Within r2SCAN0, Sr8Ca7CrO16 (P-1) is found to have a largest local moment of 3.23 Bohr magnetons, a μ0M of 0.10 T and a FM stabilisation energy against the most favourable competing order of 0.0 meV per magnetic atom. Mn4Ni5Al3 (P3m1) was studied in r²SCAN, where its largest local moment equals 3.66 Bohr magnetons, its μ0M equals 0.80 T, its absolute spin polarisation at the Fermi level equals 4 % and its FM stabilisation energy against the most favourable competing order equals -30 meV per magnetic atom. Cu8Mo3O16(SO4) (Pm) was studied in HSE, where its largest local moment equals 0.75 Bohr magnetons, its μ0M equals 0.11 T and its FM stabilisation energy against the most favourable competing order equals -5 meV per magnetic atom. Within r²SCAN, TiFeP (Pnma) is found to have a largest local moment of 2.05 Bohr magnetons, a μ0M of 0.00 T, an absolute spin polarisation at the Fermi level of 0.00 % and a FM stabilisation energy against the most favourable competing order of -52 meV per magnetic atom. Within r²SCAN, GdLu3O6 (Ia-3) (remark: the magnetic order is undecided) is found to have a largest local moment of 6.85 Bohr magnetons, a μ0M of 0.57 T and a FM stabilisation energy against the most favourable competing order of 0.0 meV per magnetic atom. Within r2SCAN+U, Li4Fe3Cr3V2O16 (P-1) is found to have a largest local moment of 3.92 Bohr magnetons, a μ0M of 0.00 T and a FM stabilisation energy against the most favourable competing order of -49 meV per magnetic atom. Within r2SCAN+rVV10, KSn30TcSe32 (P1) is found to have a largest local moment of 2.66 Bohr magnetons and a μ0M of 0.03 T. Within r²SCAN, CaNi3Rh2 (P6/mmm) is found to have a largest local moment of 0.84 Bohr magnetons, a μ0M of 0.50 T, an absolute spin polarisation at the Fermi level of 66 % and a FM stabilisation energy against the most favourable competing order of 23.5 meV per magnetic atom. Within r2SCANh, K6Cu3MnTa2Se4S8 (Fddd) is found to have a largest local moment of 2.96 Bohr magnetons, a μ0M of 0.00 T and a FM stabilisation energy against the most favourable competing order of -11 meV per magnetic atom. CsGdF4 (P21/m) was studied in r²SCAN (remark: the magnetic order is undecided), where its largest local moment equals 6.84 Bohr magnetons, its μ0M equals 0.00 T and its FM stabilisation energy against the most favourable competing order equals 0.0 meV per magnetic atom. Within r2SCAN+rVV10, MgGe30TcTe32 (Cm) is found to have a largest local moment of 3.39 Bohr magnetons, a μ0M of 0.00 T and a FM stabilisation energy against the most favourable competing order of -86 meV per magnetic atom. Within r²SCAN, BaNbO3 (P23) (remark: the magnetic order is undecided) is found to have a largest local moment of 0.13 Bohr magnetons, a μ0M of 0.03 T and an absolute spin polarisation at the Fermi level of 100 %.